{"compound": "a single Zr adatom on Rh(110)", "method": "r2SCAN+rVV10", "remark": "this method missed its lab check on barriers; the adatom is metastable, as it's lower once it enters or rearranges the surface; the slab's magnetism may be an artefact", "lowest hopping diffusion barrier [eV]": 0.186, "E_a for hopping along the second-fastest diffusion direction [eV]": 1.479, "activation energy for adatom exchange with a surface atom [eV]": 0.336}